First-principles data

| crystal | space group | method | remark | result |
|---|---|---|---|---|
| CsTl2NbTe4 | I-42m | LAK | doubtful | directionally averaged hole effective mass (harmonic mean) 0.538 m₀ |
| LaPtBiO6 | P312, no. 149 | OFR2 | doubtful | directionally averaged hole effective mass (harmonic mean) 2.013 m₀ |
| Y2W2S9 | P-1, no. 2 | r²SCAN | doubtful | directionally averaged hole effective mass (harmonic mean) 1.333 m₀ |
| Ag4SSe | P4mm, no. 99 | BLYP | doubtful: it relaxed to a cell whose proportions differ from the given one's by over 8% | directionally averaged hole effective mass (harmonic mean) 0.648 m₀; C11 32.11 GPa; C12 8.61 GPa; C13 0.23 GPa; C33 0.72 GPa |
| K3RbGe2As4 | Cm | r²SCAN | - | directionally averaged hole effective mass (harmonic mean) 1.050 m₀; maximum zone-centre phonon frequency ω_max of the modelled cell 271.4 1/cm; energy relative to the composition-weighted average of Rb2GeAs2 and K2GeAs2 in their Ibam forms 2.736 meV/atom |
| CaCu2O4 | Pmna, no. 53 | PBEsol | doubtful | directionally averaged hole effective mass (harmonic mean) 2.536 m₀ |
| KBaSb | P4/nmm, no. 129 | rVV10 | doubtful | directionally averaged hole effective mass (harmonic mean) 0.969 m₀ |
| Sr3SeTe2 | P-3m1 | PBEsol | - | directionally averaged hole effective mass (harmonic mean) 0.361 m₀; Voigt–Reuss–Hill shear modulus 23.86 GPa; E_VRH 59.33 GPa; C11 68.08 GPa; C12 19.87 GPa |
| Cs2NaScH6 | Fm-3m, no. 225 | MS-PBEl | - | directionally averaged hole effective mass (harmonic mean) 2.114 m₀ |
| Cd2SiGePSbAs2 | P1, no. 1 | HSE06 | - | directionally averaged hole effective mass (harmonic mean) 0.142 m₀; energy relative to the composition-weighted average of Cd2Si2PSbAs2 and Cd2Ge2PSbAs2 in their C2 forms -0.133 meV/atom |
| NaIrS2 | P-3m1, no. 164 | GAM | - | directionally averaged hole effective mass (harmonic mean) 1.028 m₀; Voigt–Reuss–Hill shear modulus 38.21 GPa; E_VRH 96.75 GPa; C11 167.9 GPa; C12 49.00 GPa |
| KNa5O2S | Cm | LDA | doubtful | directionally averaged hole effective mass (harmonic mean) 6.128 m₀ |
| Au2BrI | P-421m, no. 113 | rVV10 | - | directionally averaged hole effective mass (harmonic mean) 0.590 m₀; Voigt–Reuss–Hill shear modulus 7.17 GPa; E_VRH 19.30 GPa; C11 28.83 GPa; C12 16.05 GPa |
| Y3TaS7 | Cmcm, no. 63 | r²SCAN | - | directionally averaged hole effective mass (harmonic mean) 0.816 m₀ |
| CuGaSeTe | Cc | PBEsol | doubtful: the gap is so narrow that the bands may be inverted | directionally averaged hole effective mass (harmonic mean) 0.089 m₀ |
| ZnAlBiTe | R3m | LDA | doubtful: the gap is so narrow that the bands may be inverted | directionally averaged hole effective mass (harmonic mean) 0.051 m₀ |
| Mg2Cd2SeTe3 | Amm2 | TASK | - | directionally averaged hole effective mass (harmonic mean) 0.452 m₀ |
| Li5BrI4 | I4/mmm, no. 139 | LDA | doubtful | directionally averaged hole effective mass (harmonic mean) 0.947 m₀ |
| PbB2GeO6 | R-3 | r²SCAN | - | directionally averaged hole effective mass (harmonic mean) 1.693 m₀ |
| LiIn2BiI6 | R3, no. 146 | vdW-DF3-opt2 | - | directionally averaged hole effective mass (harmonic mean) 0.841 m₀ |
| YIn2Ga2N5 | Imm2 | BEEF-vdW | - | directionally averaged hole effective mass (harmonic mean) 0.569 m₀ |
| GaAl2As3 | Cmc21, no. 36 | LMBJ | - | directionally averaged hole effective mass (harmonic mean) 0.313 m₀ |
| Zn2HgSbI3 | Pm | LDA | doubtful: the gap is so narrow that the bands may be inverted | directionally averaged hole effective mass (harmonic mean) 0.111 m₀ |
| Sr4SbPBr2 | I-4m2, no. 119 | PBEsol | - | directionally averaged hole effective mass (harmonic mean) 0.491 m₀; Voigt–Reuss–Hill shear modulus 18.67 GPa; E_VRH 46.32 GPa; maximum zone-centre phonon frequency ω_max of the modelled cell 250.1 1/cm; energy relative to the composition-weighted average of Sr2SbBr and Sr2PBr in their I41/amd forms 13.31 meV/atom; Voigt-Reuss-Hill Poisson ratio ν_VRH 0.240 |